pristine Ir(111), Si atom (in ClSi; bonded to Cl, and to 3 Ir of the surface) of reacted SiH3Cl (split into ClSi (on Ir) and 3 × H (on Ir)), coverage 0.98 per nm² / PBEsol ΔSCF on r²SCAN+rVV10 geometries (remark: its lab check passed, but had no case like this; other products may be lower) / core-level Si 2p3/2 binding energy (from the Fermi level, calibrated to one measured line): 100.42 eV
bare Si(100), with buckled dimers (p(2×2)), surface Si atom (bonded to 3 Si, and to Hf of the adsorbate; 0.2 Å below the adsorbate-free surface's top heavy atom; one of 2 alike) beside reacted HfCl4 (split into Cl2Hf (on Si) and 2 × Cl (on Si)), coverage 0.85 per nm² / r²SCAN ΔSCF on r²SCAN+rVV10 geometries (remark: its lab check passed, but had no case like this; other products may be lower) / core-level Si 2p3/2 binding energy (from the vacuum level of the adsorbate-free surface, calibrated to one measured line): 103.93 eV / core-level Si 2p3/2 binding-energy shift (relative to the substrate's own line): -0.32 eV / initial-state part of the Si 2p3/2 shift (relative to the substrate's own line): -0.33 eV / final-state (screening) part of the Si 2p3/2 shift (relative to the substrate's own line): 0.01 eV
gaseous hexamethyldisilazane (SiMe3(NHSiMe3)), Si atom (bonded to N and 3 C; one of 2 alike), isolated molecule / HSE06 ΔSCF on r²SCAN+rVV10 geometries / core-level Si 2p3/2 binding energy (from the vacuum level, calibrated to one measured line): 105.91 eV / core-level Si 2p3/2 binding-energy shift (relative to Si bonded to 4 H in gaseous SiH4): -1.19 eV
bare NiSi(010), in the setting Pnma, whose b is the shortest axis, surface Si atom (bonded to 4 Ni and Si, and to Si of the adsorbate; 0.1 Å above the adsorbate-free surface's top heavy atom) beside reacted SiMeCl3 (split into CH3Cl2Si (on Ni and Si) and Cl (on Si)), coverage 0.89 per nm² / r²SCAN ΔSCF on r²SCAN+rVV10 geometries (remark: its lab check passed, but had no case like this; the thin slab distorts; the surface is metastable, as it has a lower form; other products may be lower) / core-level Si 2p3/2 binding energy (from the Fermi level, calibrated to one measured line): 99.15 eV / core-level Si 2p3/2 binding-energy shift (relative to the substrate's own line): -0.41 eV / initial-state part of the Si 2p3/2 shift (relative to the substrate's own line): -0.44 eV / final-state (screening) part of the Si 2p3/2 shift (relative to the substrate's own line): 0.03 eV
bare CoSi₂(111) slab whose topmost trilayer is Si–Co–Si, surface Si atom (bonded to 3 Co and Si, and to O of the adsorbate; 1.3 Å below the adsorbate-free surface's top heavy atom) beside adsorbed atomic O, coverage 0.91 per nm² / PBEsol ΔSCF on r²SCAN+rVV10 geometries (remark: its lab check passed, but had no case like this; a bond of the surface opens) / core-level Si 2p3/2 binding energy (from the Fermi level, calibrated to one measured line): 100.06 eV / core-level Si 2p3/2 binding-energy shift (relative to the substrate's own line): 0.48 eV
OH-terminated amorphous SiO₂ (4.1 OH nm⁻²), Si atom (in C4H10O2Si; bonded to 2 O, and to 2 O of the surface) of the adsorbed product of the step O-H* + O-Si(OEt)3* → (O)2Si(OEt)2* + EtOH (earlier: Si(OEt)4 binds at O-H and loses OEt as EtOH), coverage 0.69 per nm² / r²SCAN ΔSCF on r²SCAN+rVV10 geometries (remark: its lab check passed, but had no case like this; one small patch, and a learned potential made the glass; the surface is metastable, as it has a lower form; the product may have lower forms) / core-level Si 2p3/2 binding energy (from the vacuum level of the adsorbate-free surface, calibrated to one measured line): 108.60 eV / core-level Si 2p3/2 binding-energy shift (relative to the substrate's own line): -0.26 eV / initial-state part of the Si 2p3/2 shift (relative to the substrate's own line): -0.39 eV / final-state (screening) part of the Si 2p3/2 shift (relative to the substrate's own line): 0.13 eV
bare C54-TiSi2(001), surface Si atom (bonded to 2 Si and 4 Ti, and to Sn of the adsorbate; 0.1 Å below the adsorbate-free surface's top heavy atom) beside reacted Sn(NMe2)4 (split into C2H6NSn (on Si and Ti), 2 × C2H6N (on Ti) and C2H6N (on Si)), coverage 0.64 per nm² / r²SCAN ΔSCF on r²SCAN+rVV10 geometries (remark: its lab check passed, but had no case like this; the thin slab distorts; the surface is metastable, as it has a lower form; other products may be lower) / core-level Si 2p3/2 binding energy (from the Fermi level, calibrated to one measured line): 99.02 eV / core-level Si 2p3/2 binding-energy shift (relative to the substrate's own line): 0.05 eV / initial-state part of the Si 2p3/2 shift (relative to the substrate's own line): 0.13 eV / final-state (screening) part of the Si 2p3/2 shift (relative to the substrate's own line): -0.08 eV
pristine Mo(110), Si atom (bonded to N and 3 C; one of 2 alike) of intact adsorbed SiMe3(NHSiMe3), coverage 0.89 per nm² / r²SCAN ΔSCF on r²SCAN+rVV10 geometries (remark: its lab check passed, but had no case like this; the hole is probably overscreened in this small cell) / core-level Si 2p3/2 binding energy (from the Fermi level, calibrated to one measured line): 101.28 eV
clean α-Al₂O₃(0001), Si atom (bonded to 2 C and 2 N) of intact adsorbed SiMe2(NMe2)2, coverage 0.73 per nm² / r²SCAN ΔSCF on r²SCAN+rVV10 geometries (remark: its lab check passed, but had no case like this; at best metastable, as a reacted form is lower) / core-level Si 2p3/2 binding energy (from the vacuum level of the adsorbate-free surface, calibrated to one measured line): 107.46 eV
a-Si₃N₄ with 4.3 NH₂/nm² and 4.3 NH/nm², surface Si atom (bonded to 4 N; 3.6 Å below the adsorbate-free surface's top heavy atom) beside reacted CF3COOH (split into C2F3O2 (on Si) and H (on N)), coverage 0.86 per nm² / HSE06 ΔSCF on r²SCAN+rVV10 geometries (remark: its lab check passed, but had no case like this; one small patch, and a learned potential made the glass; the surface is metastable, as it has a lower form; other products may be lower) / core-level Si 2p3/2 binding energy (from the vacuum level of the adsorbate-free surface, calibrated to one measured line): 105.58 eV / core-level Si 2p3/2 binding-energy shift (relative to the substrate's own line): 0.31 eV
pristine W(110), Si atom (in ClSi; bonded to Cl, and to 4 W of the surface) of reacted SiCl4 (split into ClSi (on W) and 3 × Cl (on W)), coverage 0.88 per nm² / RPBE ΔSCF on r²SCAN+rVV10 geometries (remark: its lab check passed, but had no case like this; other products may be lower) / core-level Si 2p3/2 binding energy (from the Fermi level, calibrated to one measured line): 99.39 eV
OH-terminated amorphous InGaZnO₄ (6.9 OH nm⁻²), Si atom (in C2H6Si; bonded to 2 C, and to 2 O of the surface) of the adsorbed product of the step O-H* + O-SiMe2(NMe2)* → (O)2SiMe2* + HNMe2 (earlier: SiMe2(NMe2)2 binds at O-H and loses NMe2 as HNMe2), coverage 0.86 per nm² / r²SCAN ΔSCF on r²SCAN+rVV10 geometries (remark: its lab check passed, but had no case like this; one small patch, and a learned potential made the glass; the surface is metastable, as it has a lower form; the product may have lower forms) / core-level Si 2p3/2 binding energy (from the vacuum level of the adsorbate-free surface, calibrated to one measured line): 105.56 eV
bare m-HfO₂(1̄11) surface, Si atom (bonded to 3 C and Cl) of intact adsorbed SiMe3Cl, coverage 0.76 per nm² / HSE06 ΔSCF on r²SCAN+rVV10 geometries (remark: its lab check passed, but had no case like this; at best metastable, as a reacted form is lower) / core-level Si 2p3/2 binding energy (from the vacuum level of the adsorbate-free surface, calibrated to one measured line): 106.91 eV